Simulation summary

Crystal & Symmetry & Case & Functional & Remark & log10 of the vacancy concentration per host atom required to trap 50% of the Cl at 100 °C & log10 of the vacancy concentration per host atom required to trap 50% of the Cl at 400 °C & log10 of the vacancy concentration per host atom required to trap 50% of the Cl at 800 °C \\
\hline
HfN & Fm$\bar{3}$m, cubic & V_N–Cl complex & PBEsol on rescaled r2SCAN geometries & not checked against measurements; the small cell strains the interstitial, raising its energy & -76.4 & -42.1 & -26.2 \\
TiC & Fm$\bar{3}$m, cubic & V_C–Cl complex & r2SCAN & not checked against measurements; the lowest interstitial has a host atom off its site, which may take a high barrier to reach & -55.1 & -29.9 & -18.2 \\